DFT results

The band of the Si-H stretch of SiH bonded to three C (4 modes per cell) at the reacting site after the step Si-H* + MoO2Cl2 → Si-MoO2Cl* + HCl on 4H-SiC(0001), with one H on each top Si atom (1.0 nm² cell) was studied in r²SCAN+rVV10 (remark: the product may have lower forms), where its harmonic band position averaged over modes with intensities as weights equals 2221 1/cm, its anharmonicity-corrected wavenumber (Morse model) equals 2146 1/cm and its vibrational wavenumber in the harmonic approximation with hydrogen exchanged for deuterium equals 1597 1/cm.
the aqueous cleavage of the Si-Si bond of Si(OH)-Si under the dimer of a nine-atom cage cut from Si(100) and capped with H (a cluster model of silicon) by water (+3 explicit H2O, pure H2O, direct, no adduct) was studied in ωB97M-V/C-PCM//B3LYP-D4 (remark: this method missed its lab check), where its Gibbs energy of activation at 25 °C taken as the largest increase from the reactants or any preceding minimum equals 100.6 kJ/mol and its base-10 logarithm of the per-bond Eyring rate (s⁻¹) in neat water at 25 °C equals -4.8.
the elementary step RuF₂* + H* → RuF* + HF* on Ru(0001) was studied in harmonic transition-state theory on optB88-vdW//rev-vdW-DF2 (remark: the same calculation in rev-vdW-DF2 missed its lab check on barriers; a lower path, on which other bonds change too, may exist; a lower minimum than the products' lies just after the saddle), where its log10 of the reverse rate constant in s⁻¹ at 300 °C, per site at unit coverages equals 6.6.
Within PBE0-D3(BJ)//ωB97X-D3(BJ), gaseous HCl (name: hydrogen chloride) (remark: not checked against measurements) is found to have an adiabatic ionisation energy of 12.60 eV.
Within PBE0-D3(BJ)//ωB97X-D3(BJ), the gas-phase dissociative ionization e⁻ + SnMe(OMe)3 → Sn(OMe)3 + CH3⁺ + 2 e⁻ (remark: not checked against measurements) is found to have a thermochemical threshold at 0 K of 12.74 eV.
the sublimation Cu2(C5H10NSe2)4(s) → Cu2(C5H10NSe2)4(g) (C5H10NSe2 has SMILES CCN(CC)C(=[Se])[Se-]) (molecular solid crystallizing in P21/c, primitive cell containing 2 formula units) was studied in r²SCAN+rVV10//rev-vdW-DF2 (remark: the same calculation in rev-vdW-DF2 missed its lab check on differences between like compounds), where its E_sub (no ZPE or thermal corrections) equals 275.3 kJ/mol and its Δ_subH at 298 K (approximated by static Δ_subE − 2RT) equals 270.4 kJ/mol.
Within r2SCAN, an O atom (bonded to 3 Zn; 2.99 Å from the defect) at interstitial H (charge +1; as a hydroxyl; nearest metals Zn at 2.2 Å, Zn at 2.4 Å, Zn at 2.4 Å, Ga at 2.6 Å and Zn at 2.8 Å) in amorphous InGaZnO_x (In/Ga/Zn molar ratio 1/3/6) (remark: not checked against measurements; a learned potential made the glass; includes a lasting rearrangement of the glass; without the cell's charged background, about 0.2 eV higher per unit of positive charge; with the core hole its sign may differ) is found to have an O 1s XPS binding energy shift (initial-state approximation) referenced to the mean of all O sites in the defect-free film of -1.12 eV and an initial-state chemical shift of the O 1s XPS binding energy from the same atom's defect-free value of 0.09 eV.
Al(Me-amd)I adsorbed on Al/Co-terminated CoAl(110) (Me-amd: N,N'-dimethylacetamidinate) was studied in rev-vdW-DF2 (remark: this method missed its lab check; a bond is so stretched that an adsorbate may be little more than its pieces), where its formation energy relative to Al(s), CH₄(g), NH₃(g), HI(g) and H₂(g) equals -0.46 eV.